Calculated properties

When NaLaN4H8 (No. 9) is calculated with DFT-r2SCAN, the average Na Bader charge is 0.87 e, the average La Bader charge is 2.13 e, the average N Bader charge is -1.39 e and the average H Bader charge is 0.32 e. We ran DFT-r2SCAN on Mg2Au2SbAs (Pm) and found that its average Mg Bader charge is 1.65 e, its average Au Bader charge is -1.29 e, its average Sb Bader charge is -0.21 e and its average As Bader charge is -0.50 e. When C<sub>22</sub>H<sub>24</sub>O<sub>8</sub> (P-1) is calculated with r²SCAN+rVV10, the average C Bader charge is 0.33 e, the average H Bader charge is 0.10 e and the average O Bader charge is -1.20 e. When ZrPb<sub>3</sub>Tl<sub>2</sub>Se<sub>6</sub> (C2/m) is calculated with r²SCAN+rVV10, the average Tl Bader charge is 0.54 e, the average Pb Bader charge is 0.95 e, the average Zr Bader charge is 2.01 e and the average Se Bader charge is -0.99 e.